| Compound | Space group | Functional | Result |
|---|---|---|---|
| TiCrMn | Imma | r2SCAN meta-GGA | volume-normalised absorption cross-section of a small spherical particle in water over 400–700 nm 9.5 μm²/μm³; volume-normalised absorption cross-section of a small spherical particle in water over 700–1350 nm 2.9 μm²/μm³ |
| Y2IrSi2 | C2/m | r2SCAN meta-GGA | number of electrons in occupied 4d states per Y atom 2.2; yttrium 4d band centre (filled states only, Fermi level at zero) -2.45 eV; number of electrons in occupied 5d states per Ir atom 8.1; iridium 5d band centre (filled states only, Fermi level at zero) -3.44 eV; number of electrons in occupied 3p states per Si atom 2.9; silicon 3p band centre (filled states only, Fermi level at zero) -3.34 eV |